Relaxed structures from a DFT study of Mo substituting for Si at the coincidence interface of Si-terminated CoSi2(111) with N-terminated WC-type TaN(0001)

They can include metastable forms and reference structures, such as a clean host or a free molecule. Learned potentials proposed many of the starting structures, and made any amorphous part.

A periodic cell (Co35MoN48Si69Ta36), relaxed in r2SCAN with the first 45 atoms held:
189
Lattice="9.3964 3.255 0 -7.5171 6.51 0 -0.7754 0.2275 25.0582" pbc="T T T"
Ta 1.243 6.477 20.294
Ta -1.62 7.061 20.345
Ta -4.402 7.584 20.32
Ta 0.317 9.251 20.282
Ta 0.34 1.654 20.4
Ta -2.516 2.176 20.389
Ta 5.021 3.206 20.403
Ta 2.19 3.766 20.399
Ta -0.641 4.386 20.411
Ta -3.502 4.877 20.402
Ta -6.312 5.417 20.385
Ta 4.037 5.917 20.4
N -1.221 1.073 21.616
N 5.325 4.849 21.649
N 1.466 8.096 21.562
N -2.223 3.815 21.657
N -5.101 4.271 21.656
N -0.349 6.086 21.668
N -5.903 7.038 21.727
N -1.121 8.677 21.718
N 3.455 2.626 21.77
N 0.604 3.313 21.799
N 2.375 5.402 21.755
N -3.159 6.54 21.75
Si 0.085 7.573 22.545
Si -4.241 7.507 22.83
Si 1.646 4.193 22.98
Si -0.588 0.895 23.198
Si -2.207 4.074 23.346
Si 5.314 4.475 23.313
Si 3.679 7.435 23.266
Co -2.213 6.383 23.612
Co -6.064 6.495 23.664
Co 6.92 2.899 23.793
Co 3.489 3.047 23.754
Co 1.75 6.306 23.801
Co -0.223 3.015 23.899
Co -4.011 3.235 24.411
Si -0.274 5.268 24.539
Si -4.089 5.486 24.519
Si 1.522 8.485 24.531
Si -2.158 1.924 24.7
Si 1.625 2.029 24.684
Si 3.479 5.184 24.723
Si -2.314 8.387 24.719
Si -5.243 6.103 0.997
Si -1.419 6.063 0.997
Si 2.31 6.09 1.032
Si 0.438 2.828 1.107
Si 4.177 2.825 1.098
Si 7.892 2.787 1.054
Si 5.999 5.995 1.466
Co -3.337 4.974 1.719
Co 0.42 5.008 1.791
Co 2.282 8.269 1.768
Co -1.46 1.706 1.887
Co 2.311 1.721 1.871
Co 4.111 4.961 1.941
Co -1.494 8.209 1.879
Si 0.428 0.654 2.639
Si -1.445 3.925 2.64
Si -3.362 7.131 2.64
Si 0.417 7.167 2.6
Si 4.121 7.2 2.647
Si 6.031 3.85 2.701
Si 2.237 3.894 2.67
Si -3.386 5.024 4.114
Si 0.368 5.031 4.132
Si 2.258 8.298 4.117
Si -1.514 1.754 4.196
Si 2.245 1.781 4.18
Si 4.095 5.038 4.226
Si -1.515 8.286 4.187
Co 0.373 0.69 4.946
Co -1.514 3.931 4.927
Co -3.401 7.2 4.926
Co 0.394 7.217 4.885
Co 4.122 7.234 4.936
Co 2.208 3.949 4.969
Co 5.976 3.959 4.984
Si -1.492 6.126 5.614
Si -3.411 2.88 5.745
Si 4.09 2.883 5.736
Si 7.876 2.872 5.687
Si -5.281 6.139 5.742
Si 2.234 6.133 5.725
Si 0.354 2.854 5.756
Si 0.336 0.717 7.247
Si -1.495 3.938 7.211
Si 4.037 7.244 7.217
Si -3.439 7.326 7.203
Si 0.38 7.275 7.183
Si 2.163 4.002 7.253
Si 5.926 4.009 7.264
Co -1.485 6.208 7.874
Co 7.826 2.924 7.984
Co -3.492 2.93 8.109
Co 0.334 2.865 8.125
Co 4.016 2.953 8.086
Co -5.293 6.173 8.105
Co 2.186 6.168 8.066
Si -3.329 5.148 8.338
Si -1.594 8.355 8.733
Si -1.584 1.812 8.821
Si 0.297 5.064 8.797
Si 2.171 8.341 8.804
Si 2.191 1.834 8.927
Si 3.983 5.097 8.896
Si -1.601 6.218 10.147
Si 0.248 9.36 10.22
Si 5.838 6.001 10.349
Si 0.272 2.873 10.433
Si 3.942 3.015 10.355
Co -3.572 4.977 10.441
Si 2.041 6.175 10.36
Si -5.479 6.268 10.363
Co -1.744 8.402 11.037
Co -1.636 1.712 11.117
Co 0.115 5.11 11.097
Co 2.09 8.38 11.127
Co 2.408 1.82 11.476
Co 3.844 5.165 11.451
Si -1.839 3.989 11.579
Si -3.384 6.868 11.631
Si 4.1 7.402 11.608
Si 5.848 3.998 11.732
Si 0.235 0.711 11.981
Si 1.782 3.949 12.142
Mo 0.082 7.387 12.133
N -1.166 1.053 13.13
N 1.627 8.112 13.141
N -1.266 8.631 13.08
N 5.299 4.764 13.175
N 2.522 5.256 13.189
N -0.269 5.811 13.181
N -6.046 7.111 13.225
N 3.312 2.661 13.28
N -2.161 3.815 13.264
N -5.01 4.317 13.283
N -3.148 6.475 13.279
N 0.688 3.266 13.381
Ta -2.498 2.138 14.488
Ta 4.981 3.179 14.505
Ta -3.453 4.844 14.539
Ta -6.276 5.401 14.516
Ta 4.074 5.9 14.516
Ta 1.296 6.467 14.52
Ta -1.57 7.018 14.519
Ta -4.412 7.569 14.539
Ta 0.307 9.203 14.474
Ta 0.3 1.646 14.607
Ta -0.615 4.32 14.566
Ta 2.214 3.756 14.683
N -1.276 1.069 16.002
N -2.204 3.765 16.015
N -5.024 4.306 16.002
N 5.319 4.846 15.992
N 2.524 5.408 16.044
N -0.308 5.95 16.02
N -3.141 6.481 16.007
N -5.97 7.035 16.029
N 1.558 8.117 15.989
N -1.257 8.647 15.992
N 3.453 2.668 16.055
N 0.619 3.241 16.091
Ta -6.276 5.403 17.443
Ta 1.247 6.493 17.433
Ta -1.579 7.031 17.435
Ta 0.302 9.209 17.414
Ta 0.298 1.613 17.48
Ta -2.521 2.155 17.451
Ta 5.011 3.234 17.452
Ta 2.19 3.778 17.503
Ta -0.645 4.326 17.479
Ta -3.462 4.855 17.46
Ta 4.071 5.946 17.462
Ta -4.396 7.566 17.453
N 1.554 8.126 18.84
N -1.258 1.095 18.879
N 3.451 2.696 18.903
N 0.613 3.26 18.926
N -2.213 3.798 18.917
N -5.042 4.319 18.907
N 5.317 4.857 18.91
N 2.499 5.401 18.892
N -0.336 5.967 18.87
N -3.152 6.484 18.881
N -5.974 7.033 18.896
N -1.261 8.665 18.861

A slab (Co35MoN48Si69Ta36), relaxed in r2SCAN with the first 45 atoms held:
189
Lattice="9.3964 3.255 0 -7.5171 6.51 0 0 0 36.38" pbc="T T F"
Ta 7.834 2.741 13.385
Ta 1.243 6.477 13.397
Ta -1.62 7.061 13.447
Ta -4.402 7.584 13.423
Ta 0.34 1.654 13.502
Ta 5.021 3.206 13.506
Ta 2.19 3.766 13.502
Ta -0.641 4.386 13.514
Ta -3.502 4.877 13.504
Ta 6.88 5.431 13.491
Ta 4.037 5.917 13.502
Ta 3.084 8.672 13.487
N -1.221 1.073 14.719
N 1.466 8.096 14.665
N -2.223 3.815 14.759
N 5.325 4.849 14.752
N -0.349 6.086 14.77
N -5.903 7.038 14.83
N 4.295 7.526 14.759
N -1.121 8.677 14.821
N 3.455 2.626 14.873
N 0.604 3.313 14.901
N 2.375 5.402 14.858
N -3.159 6.54 14.853
Si 0.085 7.573 15.648
Si -4.241 7.507 15.932
Si 1.646 4.193 16.083
Si -0.588 0.895 16.301
Si -2.207 4.074 16.448
Si 5.314 4.475 16.415
Si 3.679 7.435 16.369
Co -2.213 6.383 16.715
Co -6.064 6.495 16.767
Co 6.92 2.899 16.895
Co 3.489 3.047 16.857
Co 1.75 6.306 16.904
Co -0.223 3.015 17.001
Co 5.385 6.49 17.513
Si -0.274 5.268 17.642
Si -4.089 5.486 17.621
Si 1.522 8.485 17.634
Si -2.158 1.924 17.802
Si 5.203 1.877 17.822
Si 1.625 2.029 17.787
Si 3.479 5.184 17.825
N 1.542 0.548 6.512
N 6.242 2.172 6.504
N 3.427 2.716 6.516
N 0.609 3.262 6.521
N -2.211 3.803 6.524
N 8.124 4.349 6.513
N 5.307 4.886 6.523
N 2.492 5.427 6.514
N -0.333 5.969 6.507
N -3.156 6.51 6.512
N 4.364 7.598 6.519
N 1.545 8.142 6.5
Ta 3.112 1.078 7.578
Ta 0.295 1.626 7.587
Ta 7.812 2.709 7.564
Ta 4.995 3.249 7.584
Ta 2.178 3.793 7.587
Ta -0.644 4.336 7.591
Ta -3.465 4.875 7.592
Ta 6.874 5.423 7.594
Ta 4.058 5.961 7.593
Ta 1.237 6.503 7.567
Ta -1.587 7.045 7.571
Ta 3.113 8.674 7.578
N 1.546 0.539 9.144
N 6.243 2.166 9.133
N 3.429 2.708 9.148
N 8.127 4.347 9.144
N 2.493 5.413 9.145
N -0.334 5.957 9.137
N -3.154 6.499 9.143
N 1.551 8.132 9.128
N 0.609 3.253 9.154
N -2.212 3.794 9.157
N 5.308 4.878 9.156
N 4.368 7.585 9.152
Ta 7.815 2.714 10.536
Ta 1.236 6.502 10.54
Ta -1.587 7.046 10.549
Ta 3.113 1.078 10.553
Ta 0.297 1.63 10.57
Ta 4.996 3.251 10.568
Ta 2.177 3.79 10.571
Ta -0.647 4.336 10.576
Ta -3.468 4.873 10.576
Ta 6.873 5.427 10.578
Ta 4.056 5.958 10.577
Ta 3.114 8.673 10.558
N 1.54 0.534 12.001
N -1.255 1.105 11.991
N 6.249 2.165 11.976
N 3.439 2.707 12.006
N 0.612 3.267 12.024
N -2.214 3.808 12.03
N 5.311 4.867 12.024
N 2.49 5.401 11.996
N -0.342 5.971 11.979
N -3.158 6.495 11.992
N 4.35 7.582 12.02
N 1.55 8.13 11.952
Si -2.168 6.252 19.148
Si 7.144 2.968 19.21
Si -5.999 6.289 19.155
Si 1.558 6.269 19.192
Si -0.305 3.006 19.269
Si 3.427 3.01 19.254
Si 5.276 6.146 19.614
Co -4.085 5.131 19.859
Co 1.534 8.437 19.932
Co 1.573 1.893 20.037
Co 5.278 1.871 20.039
Co -0.326 5.187 19.955
Co 3.376 5.135 20.094
Co 7.211 5.126 20.055
Si -0.301 0.811 20.796
Si 5.301 4.008 20.849
Si -2.179 4.093 20.781
Si 1.506 4.061 20.816
Si -4.098 7.283 20.791
Si -0.329 7.335 20.779
Si 3.384 7.359 20.779
Si 1.547 1.892 22.347
Si 5.3 1.882 22.346
Si -4.097 5.149 22.251
Si -0.334 5.161 22.299
Si 1.544 8.413 22.286
Si 3.41 5.133 22.375
Si 7.188 5.144 22.358
Co -0.333 0.803 23.092
Co -2.227 4.078 23.063
Co 1.526 4.059 23.11
Co 5.304 4.06 23.118
Co -4.098 7.292 23.083
Co -0.322 7.323 23.078
Co 3.427 7.327 23.062
Si -2.199 6.231 23.842
Si -0.362 2.984 23.866
Si 3.423 2.966 23.869
Si 7.181 2.969 23.861
Si -5.977 6.216 23.865
Si 1.55 6.245 23.851
Si 5.3 6.24 23.854
Si -0.345 0.792 25.387
Si -2.215 4.065 25.381
Si 1.537 4.069 25.397
Si 5.309 4.054 25.413
Si -4.08 7.305 25.384
Si -0.329 7.314 25.388
Si 3.42 7.311 25.381
Co -2.209 6.237 26.142
Co 1.54 6.223 26.149
Co -0.349 2.97 26.181
Co 3.425 2.973 26.183
Co 7.194 2.965 26.159
Co -5.969 6.219 26.18
Co 5.304 6.229 26.154
Si -4.077 5.131 26.94
Si -0.344 5.15 26.948
Si 7.165 5.135 26.95
Si 3.428 5.156 26.945
Mo 1.542 1.884 27.006
Si 5.32 1.892 26.951
Si 1.548 8.378 26.953
Si -2.219 6.241 28.449
Si -0.373 2.986 28.515
Si 3.458 2.991 28.517
Si 7.202 2.967 28.459
Si -5.968 6.184 28.516
Si 1.538 6.211 28.453
Si 5.303 6.225 28.468
Co 5.32 1.893 29.245
Co -4.075 5.14 29.231
Co -0.35 5.148 29.241
Co 7.172 5.128 29.241
Co 3.419 5.152 29.237
Co 1.549 8.376 29.246
Co 1.544 1.883 29.308
Si -0.35 0.785 29.927
Si -2.22 4.048 29.907
Si 1.536 4.076 29.922
Si 5.296 4.065 29.911
Si -4.073 7.309 29.923
Si -0.334 7.311 29.902
Si 3.438 7.309 29.906

A slab (Co35MoN48Si69Ta36), relaxed in r2SCAN with the first 45 atoms held:
189
Lattice="9.3964 3.255 0 -7.5171 6.51 0 0 0 36.38" pbc="T T F"
Ta 7.834 2.741 13.385
Ta 1.243 6.477 13.397
Ta -1.62 7.061 13.447
Ta -4.402 7.584 13.423
Ta 0.34 1.654 13.502
Ta 5.021 3.206 13.506
Ta 2.19 3.766 13.502
Ta -0.641 4.386 13.514
Ta -3.502 4.877 13.504
Ta 6.88 5.431 13.491
Ta 4.037 5.917 13.502
Ta 3.084 8.672 13.487
N -1.221 1.073 14.719
N 1.466 8.096 14.665
N -2.223 3.815 14.759
N 5.325 4.849 14.752
N -0.349 6.086 14.77
N -5.903 7.038 14.83
N 4.295 7.526 14.759
N -1.121 8.677 14.821
N 3.455 2.626 14.873
N 0.604 3.313 14.901
N 2.375 5.402 14.858
N -3.159 6.54 14.853
Si 0.085 7.573 15.648
Si -4.241 7.507 15.932
Si 1.646 4.193 16.083
Si -0.588 0.895 16.301
Si -2.207 4.074 16.448
Si 5.314 4.475 16.415
Si 3.679 7.435 16.369
Co -2.213 6.383 16.715
Co -6.064 6.495 16.767
Co 6.92 2.899 16.895
Co 3.489 3.047 16.857
Co 1.75 6.306 16.904
Co -0.223 3.015 17.001
Co 5.385 6.49 17.513
Si -0.274 5.268 17.642
Si -4.089 5.486 17.621
Si 1.522 8.485 17.634
Si -2.158 1.924 17.802
Si 5.203 1.877 17.822
Si 1.625 2.029 17.787
Si 3.479 5.184 17.825
N 1.541 0.548 6.512
N 6.242 2.172 6.503
N 3.427 2.716 6.515
N 0.608 3.263 6.52
N -2.211 3.804 6.524
N 8.123 4.349 6.513
N 5.307 4.887 6.522
N 2.491 5.427 6.513
N -0.334 5.97 6.507
N -3.156 6.51 6.511
N 4.364 7.599 6.519
N 1.545 8.142 6.499
Ta 3.112 1.079 7.578
Ta 0.295 1.626 7.586
Ta 7.812 2.71 7.564
Ta 4.994 3.249 7.584
Ta 2.177 3.793 7.587
Ta -0.644 4.336 7.591
Ta -3.465 4.875 7.592
Ta 6.874 5.423 7.594
Ta 4.057 5.961 7.593
Ta 1.237 6.504 7.566
Ta -1.587 7.045 7.571
Ta 3.113 8.675 7.578
N 1.546 0.539 9.144
N 6.243 2.166 9.133
N 3.429 2.708 9.148
N 8.127 4.347 9.144
N 2.493 5.414 9.145
N -0.334 5.957 9.137
N -3.154 6.5 9.143
N 1.55 8.132 9.128
N 0.609 3.253 9.154
N -2.212 3.794 9.157
N 5.308 4.878 9.156
N 4.368 7.585 9.152
Ta 7.814 2.714 10.536
Ta 1.236 6.502 10.54
Ta -1.587 7.046 10.549
Ta 3.112 1.078 10.553
Ta 0.297 1.63 10.57
Ta 4.996 3.251 10.568
Ta 2.177 3.79 10.571
Ta -0.648 4.337 10.576
Ta -3.468 4.873 10.576
Ta 6.873 5.427 10.578
Ta 4.056 5.958 10.577
Ta 3.114 8.674 10.558
N 1.54 0.534 12.001
N -1.255 1.105 11.99
N 6.249 2.165 11.976
N 3.439 2.707 12.006
N 0.612 3.267 12.024
N -2.214 3.808 12.03
N 5.311 4.867 12.024
N 2.49 5.401 11.996
N -0.342 5.971 11.979
N -3.158 6.495 11.992
N 4.35 7.582 12.02
N 1.55 8.13 11.952
Si -2.168 6.254 19.149
Si 3.428 3.013 19.25
Si 7.143 2.97 19.211
Si -5.999 6.291 19.152
Si 1.559 6.272 19.193
Si -0.305 3.009 19.269
Si 5.278 6.149 19.615
Co -4.085 5.134 19.861
Co 1.534 8.441 19.931
Co 1.574 1.897 20.032
Co 5.276 1.874 20.04
Co -0.325 5.191 19.955
Co 3.376 5.138 20.094
Co 7.211 5.129 20.058
Si -0.3 0.816 20.793
Si 5.3 4.012 20.85
Si -2.177 4.095 20.783
Si 1.504 4.064 20.814
Si -4.1 7.286 20.787
Si -0.328 7.339 20.777
Si 3.385 7.364 20.781
Si 1.546 1.901 22.339
Si 5.301 1.889 22.347
Si -4.09 5.15 22.255
Si -0.333 5.166 22.301
Si 1.543 8.422 22.284
Si 3.41 5.148 22.377
Si 7.183 5.148 22.364
Co -0.334 0.813 23.085
Co -2.217 4.079 23.066
Co 1.526 4.07 23.104
Co 5.298 4.063 23.119
Co -4.097 7.299 23.074
Co -0.322 7.328 23.072
Co 3.425 7.343 23.064
Si -2.205 6.241 23.839
Si 1.549 6.249 23.849
Si 5.299 6.247 23.845
Si -0.348 2.985 23.883
Si 3.412 2.967 23.855
Si 7.185 2.979 23.858
Si -5.977 6.24 23.85
Si -0.334 0.817 25.389
Si -2.213 4.067 25.377
Si 1.539 4.068 25.398
Si 5.306 4.061 25.409
Si -4.09 7.328 25.382
Si -0.336 7.325 25.382
Si 3.425 7.327 25.38
Co -5.965 6.242 26.147
Co -2.218 6.238 26.14
Co 1.543 6.246 26.149
Co 5.301 6.234 26.147
Co -0.338 2.983 26.206
Co 3.422 2.985 26.155
Co 7.192 2.976 26.158
Si 1.558 1.89 26.946
Si 5.305 1.896 26.936
Si -4.088 5.144 26.935
Si 7.168 5.142 26.941
Si -0.335 5.171 26.938
Si 3.413 5.154 26.944
Si 1.556 8.416 26.949
Si -2.22 6.247 28.442
Si 3.436 2.982 28.453
Si 7.178 2.972 28.455
Si -5.956 6.239 28.451
Si 5.295 6.224 28.451
Si 1.54 6.254 28.452
Mo -0.335 2.985 28.604
Co 5.304 1.892 29.237
Co -4.098 5.15 29.226
Co 3.427 5.161 29.236
Co 1.554 8.404 29.241
Co 1.582 1.885 29.259
Co 7.151 5.128 29.256
Co -0.342 5.196 29.252
Si -0.332 0.74 29.916
Si 5.267 4.038 29.907
Si -2.28 4.105 29.908
Si 1.608 4.11 29.913
Si -4.055 7.303 29.906
Si 3.426 7.324 29.869
Si -0.333 7.37 29.91

A slab (Co35MoN48Si69Ta36), relaxed in r2SCAN with the first 45 atoms held:
189
Lattice="9.3964 3.255 0 -7.5171 6.51 0 0 0 36.38" pbc="T T F"
Ta 7.834 2.741 13.385
Ta 1.243 6.477 13.397
Ta -1.62 7.061 13.447
Ta -4.402 7.584 13.423
Ta 0.34 1.654 13.502
Ta 5.021 3.206 13.506
Ta 2.19 3.766 13.502
Ta -0.641 4.386 13.514
Ta -3.502 4.877 13.504
Ta 6.88 5.431 13.491
Ta 4.037 5.917 13.502
Ta 3.084 8.672 13.487
N -1.221 1.073 14.719
N 1.466 8.096 14.665
N -2.223 3.815 14.759
N 5.325 4.849 14.752
N -0.349 6.086 14.77
N -5.903 7.038 14.83
N 4.295 7.526 14.759
N -1.121 8.677 14.821
N 3.455 2.626 14.873
N 0.604 3.313 14.901
N 2.375 5.402 14.858
N -3.159 6.54 14.853
Si 0.085 7.573 15.648
Si -4.241 7.507 15.932
Si 1.646 4.193 16.083
Si -0.588 0.895 16.301
Si -2.207 4.074 16.448
Si 5.314 4.475 16.415
Si 3.679 7.435 16.369
Co -2.213 6.383 16.715
Co -6.064 6.495 16.767
Co 6.92 2.899 16.895
Co 3.489 3.047 16.857
Co 1.75 6.306 16.904
Co -0.223 3.015 17.001
Co 5.385 6.49 17.513
Si -0.274 5.268 17.642
Si -4.089 5.486 17.621
Si 1.522 8.485 17.634
Si -2.158 1.924 17.802
Si 5.203 1.877 17.822
Si 1.625 2.029 17.787
Si 3.479 5.184 17.825
Mo 9.38 3.26 5.494
N 1.563 0.547 6.323
N 8.115 4.352 6.324
N 1.548 8.123 6.314
N 6.285 2.181 6.49
N 3.414 2.703 6.489
N 0.603 3.215 6.503
N -2.199 3.783 6.497
N 5.324 4.873 6.496
N 2.493 5.44 6.486
N -0.324 5.98 6.481
N -3.171 6.503 6.486
N 4.336 7.618 6.503
Ta 4.998 3.242 7.543
Ta 2.168 3.796 7.547
Ta -0.635 4.336 7.55
Ta -1.588 7.056 7.531
Ta 3.1 1.078 7.603
Ta -3.469 4.872 7.551
Ta 6.886 5.413 7.614
Ta 4.062 5.969 7.55
Ta 1.239 6.519 7.59
Ta 0.297 1.633 7.696
Ta 7.806 2.709 7.683
Ta 3.12 8.673 7.689
N 6.244 2.168 9.137
N 3.432 2.702 9.132
N -2.217 3.789 9.141
N 5.314 4.885 9.14
N 2.485 5.417 9.129
N -0.326 5.957 9.122
N -3.156 6.508 9.128
N 1.551 8.139 9.136
N 1.541 0.538 9.15
N 0.609 3.253 9.155
N 8.131 4.342 9.15
N 4.367 7.588 9.152
Ta 1.235 6.498 10.538
Ta -1.587 7.044 10.54
Ta 3.117 1.079 10.552
Ta 0.298 1.634 10.585
Ta 7.811 2.713 10.553
Ta 4.994 3.253 10.559
Ta 2.18 3.791 10.562
Ta -0.649 4.338 10.567
Ta -3.465 4.874 10.567
Ta 6.871 5.429 10.575
Ta 4.056 5.956 10.568
Ta 3.117 8.671 10.573
N 1.541 0.535 12.005
N -1.256 1.107 11.995
N 6.244 2.163 11.975
N 3.439 2.708 12.002
N 0.613 3.271 12.022
N -2.214 3.808 12.025
N 5.311 4.866 12.02
N 2.491 5.402 11.991
N -0.342 5.971 11.974
N -3.157 6.495 11.987
N 4.353 7.579 12.018
N 1.551 8.128 11.957
Si 3.427 3.011 19.248
Si 7.141 2.967 19.211
Si -6 6.288 19.152
Si -2.17 6.251 19.15
Si 1.556 6.268 19.192
Si -0.308 3.006 19.266
Si 5.267 6.147 19.615
Co -4.087 5.131 19.864
Co 1.533 8.435 19.93
Co 1.572 1.895 20.029
Co 5.274 1.871 20.041
Co -0.327 5.186 19.957
Co 3.37 5.133 20.099
Co 7.202 5.128 20.053
Si -0.304 0.812 20.784
Si -2.18 4.091 20.784
Si 1.501 4.059 20.82
Si -4.102 7.284 20.792
Si -0.331 7.335 20.78
Si 3.38 7.359 20.787
Si 5.295 4.008 20.854
Si 1.544 1.893 22.332
Si 5.298 1.881 22.347
Si -4.097 5.146 22.259
Si -0.338 5.16 22.3
Si 1.538 8.411 22.282
Si 3.406 5.141 22.381
Si 7.173 5.142 22.355
Co -0.341 0.804 23.067
Co -2.225 4.073 23.069
Co 1.523 4.061 23.113
Co 5.29 4.054 23.128
Co -4.1 7.292 23.081
Co -0.324 7.321 23.078
Co 3.421 7.334 23.076
Si -0.354 2.973 23.838
Si 7.183 2.972 23.846
Si -5.986 6.235 23.835
Si -2.209 6.233 23.843
Si 3.406 2.958 23.862
Si 1.545 6.238 23.857
Si 5.296 6.239 23.851
Si -0.342 0.804 25.364
Si -2.221 4.066 25.379
Si 1.54 4.066 25.41
Si 5.291 4.053 25.42
Si -4.091 7.313 25.387
Si -0.337 7.309 25.384
Si 3.425 7.312 25.389
Co -0.346 2.973 26.134
Co 7.182 2.965 26.143
Co -5.975 6.232 26.131
Co 3.408 2.963 26.174
Co -2.214 6.23 26.153
Co 1.543 6.239 26.168
Co 5.308 6.226 26.166
Si 1.524 1.882 26.922
Si 5.299 1.89 26.934
Si -4.1 5.143 26.919
Si -0.333 5.139 26.928
Si 3.42 5.141 26.924
Si 7.188 5.132 26.916
Si 1.548 8.408 26.922
Si -0.34 2.991 28.426
Si 7.164 2.961 28.432
Si -5.963 6.22 28.424
Si 3.371 2.948 28.474
Si -2.218 6.228 28.452
Si 5.339 6.196 28.472
Si 1.545 6.277 28.47
Co 1.485 1.857 29.196
Co 5.284 1.885 29.222
Co -4.091 5.128 29.205
Co 3.42 5.139 29.2
Co 7.227 5.11 29.191
Co -0.331 5.155 29.217
Co 1.547 8.454 29.197
Si -2.215 4.063 29.833
Si 1.553 4.07 29.828
Si 5.28 4.059 29.828
Si -4.096 7.304 29.84
Si -0.343 7.31 29.845
Si 3.428 7.29 29.824

A slab (Co35MoN48Si69Ta36), relaxed in r2SCAN with the first 45 atoms held:
189
Lattice="9.3964 3.255 0 -7.5171 6.51 0 0 0 36.38" pbc="T T F"
Ta 7.834 2.741 13.385
Ta 1.243 6.477 13.397
Ta -1.62 7.061 13.447
Ta -4.402 7.584 13.423
Ta 0.34 1.654 13.502
Ta 5.021 3.206 13.506
Ta 2.19 3.766 13.502
Ta -0.641 4.386 13.514
Ta -3.502 4.877 13.504
Ta 6.88 5.431 13.491
Ta 4.037 5.917 13.502
Ta 3.084 8.672 13.487
N -1.221 1.073 14.719
N 1.466 8.096 14.665
N -2.223 3.815 14.759
N 5.325 4.849 14.752
N -0.349 6.086 14.77
N -5.903 7.038 14.83
N 4.295 7.526 14.759
N -1.121 8.677 14.821
N 3.455 2.626 14.873
N 0.604 3.313 14.901
N 2.375 5.402 14.858
N -3.159 6.54 14.853
Si 0.085 7.573 15.648
Si -4.241 7.507 15.932
Si 1.646 4.193 16.083
Si -0.588 0.895 16.301
Si -2.207 4.074 16.448
Si 5.314 4.475 16.415
Si 3.679 7.435 16.369
Co -2.213 6.383 16.715
Co -6.064 6.495 16.767
Co 6.92 2.899 16.895
Co 3.489 3.047 16.857
Co 1.75 6.306 16.904
Co -0.223 3.015 17.001
Co 5.385 6.49 17.513
Si -0.274 5.268 17.642
Si -4.089 5.486 17.621
Si 1.522 8.485 17.634
Si -2.158 1.924 17.802
Si 5.203 1.877 17.822
Si 1.625 2.029 17.787
Si 3.479 5.184 17.825
N 1.542 0.548 6.513
N 6.242 2.172 6.504
N 3.427 2.716 6.516
N 0.609 3.262 6.521
N -2.211 3.803 6.524
N 8.124 4.349 6.513
N 5.307 4.887 6.523
N 2.491 5.427 6.514
N -0.333 5.969 6.507
N -3.156 6.51 6.512
N 4.364 7.598 6.519
N 1.545 8.142 6.5
Ta 3.112 1.078 7.578
Ta 0.295 1.626 7.587
Ta 7.812 2.709 7.564
Ta 4.995 3.249 7.584
Ta 2.177 3.792 7.588
Ta -0.644 4.336 7.591
Ta -3.465 4.875 7.592
Ta 6.874 5.423 7.594
Ta 4.058 5.961 7.593
Ta 1.237 6.503 7.567
Ta -1.587 7.045 7.571
Ta 3.113 8.674 7.578
N 1.546 0.539 9.144
N 6.243 2.166 9.133
N 3.429 2.708 9.148
N 8.127 4.347 9.144
N 2.493 5.413 9.145
N -0.334 5.957 9.137
N -3.154 6.499 9.143
N 1.551 8.132 9.128
N 0.609 3.253 9.154
N -2.212 3.794 9.157
N 5.308 4.878 9.156
N 4.368 7.585 9.152
Ta 7.815 2.714 10.536
Ta 1.236 6.502 10.54
Ta -1.587 7.046 10.549
Ta 3.113 1.078 10.553
Ta 0.297 1.63 10.57
Ta 4.996 3.251 10.568
Ta 2.177 3.79 10.571
Ta -0.647 4.336 10.576
Ta -3.468 4.873 10.576
Ta 6.873 5.427 10.578
Ta 4.056 5.958 10.577
Ta 3.114 8.673 10.558
N 1.54 0.534 12.001
N -1.255 1.105 11.991
N 6.249 2.165 11.976
N 3.439 2.707 12.006
N 0.612 3.267 12.024
N -2.214 3.808 12.03
N 5.311 4.867 12.024
N 2.49 5.401 11.996
N -0.342 5.971 11.979
N -3.158 6.495 11.992
N 4.35 7.582 12.02
N 1.55 8.13 11.952
Si 3.43 3.01 19.248
Si 7.145 2.967 19.212
Si -5.998 6.288 19.153
Si -2.166 6.251 19.15
Si 1.562 6.27 19.192
Si -0.304 3.006 19.265
Si 5.283 6.146 19.615
Co -4.083 5.132 19.863
Co 1.536 8.438 19.934
Co 1.574 1.894 20.028
Co 5.277 1.872 20.042
Co -0.323 5.188 19.953
Co 3.381 5.136 20.092
Co 7.216 5.125 20.06
Si -0.296 0.812 20.8
Si -2.174 4.093 20.785
Si 1.508 4.062 20.806
Si -4.1 7.285 20.792
Si -0.329 7.336 20.784
Si 3.387 7.359 20.786
Si 5.302 4.01 20.856
Si 1.549 1.889 22.328
Si 5.308 1.879 22.347
Si -4.088 5.144 22.259
Si -0.33 5.17 22.29
Si 1.547 8.415 22.288
Si 3.421 5.139 22.367
Si 7.183 5.14 22.362
Co -0.333 0.804 23.099
Co -2.206 4.077 23.07
Co 1.529 4.064 23.087
Co 5.301 4.053 23.131
Co -4.096 7.295 23.081
Co -0.316 7.328 23.089
Co 3.429 7.328 23.073
Si -5.976 6.225 23.849
Si -2.206 6.24 23.84
Si 5.314 6.243 23.845
Si -0.355 2.97 23.868
Si 3.427 2.955 23.869
Si 7.189 2.975 23.879
Si 1.551 6.253 23.866
Si 1.543 4.058 25.29
Si -0.353 0.804 25.397
Si 5.318 4.034 25.414
Si -2.199 4.064 25.374
Si -4.095 7.32 25.382
Si -0.314 7.334 25.391
Si 3.426 7.305 25.376
Co -2.231 6.266 26.15
Co -0.319 2.978 26.185
Co 3.409 2.978 26.187
Co 7.19 2.971 26.204
Co -5.984 6.189 26.155
Co 1.55 6.213 26.185
Co 5.352 6.236 26.155
Si 1.543 1.743 26.889
Si -4.085 5.144 26.919
Si -0.452 5.215 26.883
Si 3.554 5.216 26.885
Si 5.303 1.901 26.972
Si 7.199 5.139 26.971
Si 1.544 8.387 26.974
Mo 1.551 4.057 27.809
Si 7.189 2.972 28.513
Si -5.977 6.228 28.489
Si -2.204 6.235 28.485
Si 5.314 6.222 28.489
Si -0.443 2.908 28.581
Si 3.543 2.911 28.585
Si 1.546 6.358 28.584
Co 1.55 1.861 29.222
Co -4.087 5.144 29.193
Co -0.355 5.156 29.219
Co 3.454 5.159 29.22
Co 5.321 1.88 29.299
Co 7.176 5.134 29.298
Co 1.55 8.411 29.301
Si -0.315 0.767 29.949
Si -2.256 4.097 29.898
Si 5.331 4.087 29.946
Si -4.1 7.253 29.9
Si -0.368 7.318 29.949
Si 3.487 7.334 29.899
